Simulation summary

r²SCAN predicts that a regular Hf-O bond near the interface of monoclinic HfO2(001) on amorphous SiO2 (0.3 Å into the monoclinic HfO2 from interface 1, total charge 0, reaction: Hf-O + HF → Hf-F + H-O) (remark: one path at one site in one model; the bonds that change differ from those named; not checked against measurements) has an initial-state energy relative to the isolated neutral site and gas-phase HF of -0.40 eV, an apparent activation energy relative to the separated neutral site and gas-phase HF of -0.15 eV and a relative energy of the final state (zero: separated neutral site and HF gas molecule) of -0.52 eV.